Computed values

orthorhombic AgC₂N₃ (Cmcm); r²SCAN+D3(BJ); calculated E_gap 3.17 eV